{"compound": "tetragonal Ba2AgAu4Sb3", "space_group": "No. 115", "method": "PBEsol+D3(BJ)", "average volume per atom [Å3/atom]": 24}
{"compound": "trigonal VWSe3Te", "space_group": "No. 156", "system": "lattice fixed to that of TaWSe3Te", "method": "rVV10", "net magnetization [μB/atom]": 0.2}
{"compound": "HfZrMoTe6", "space_group": "P3m1", "method": "LDA (VWN)", "density of states N(E) averaged over approximately E_F ± 0.2 eV [states/eV per atom]": 0.436}
{"compound": "MnPb2", "space_group": "I4/mcm", "method": "LDA", "net magnetization [μB/atom]": 0.0}
{"compound": "ZnInCd3", "space_group": "Cm", "method": "HSE", "softest optical mode frequency at q = 0 (negative if unstable) [cm-1]": 38.93}
{"compound": "CrPdNi4", "space_group": "F-43m", "method": "PET-OMat-S (machine-learned potential)", "remark": "not the ground state", "enthalpy of formation [eV atom⁻¹]": 0.1}
{"compound": "tetragonal Na2Ag2Br3I", "space_group": "No. 123", "method": "PET-OMAD-S (machine-learned potential)", "average volume per atom [Å3/atom]": 25}
{"compound": "tetragonal YSbSe", "space_group": "No. 139", "method": "SevenNet-0 (machine-learned potential)", "average volume per atom [Å3/atom]": 26}
{"compound": "trigonal LiCu3SSe", "space_group": "No. 156", "method": "r²SCAN+SOC", "hole effective mass (harmonic mean over directions) [m0]": 0.633}
{"compound": "hexagonal Ni3In2Ge", "space_group": "No. 191", "method": "GGA-PBEsol", "density of states N(E) averaged over approximately E_F ± 0.2 eV [states/eV per atom]": 0.563, "isotropic shear modulus μ (Hill approximation) [GPa]": 52.62, "VRH-averaged elastic modulus E [GPa]": 139.1, "stiffness matrix element C11 [GPa]": 211.1, "stiffness matrix element C12 [GPa]": 124.7, "stiffness matrix element C13 [GPa]": 65.94}
{"compound": "LaYSc2Sb2", "space_group": "Imma", "method": "HSE", "density of states N(E) averaged over approximately E_F ± 0.4 eV [states/eV per atom]": 0.662, "isotropic shear modulus μ (Hill approximation) [GPa]": 43.53, "VRH-averaged elastic modulus E [GPa]": 108.5, "Γ-point frequency of the computational cell's topmost phonon branch [cm-1]": 255.6, "ΔE_mix vs. P4/nmm YScSb and P4/nmm LaScSb [meV atom⁻¹]": 16.76, "Hill-averaged Poisson ratio": 0.246}
{"compound": "monoclinic GaAlS2Se", "space_group": "No. 8", "method": "GGA-PBEsol", "CBM effective mass [m0]": 0.22}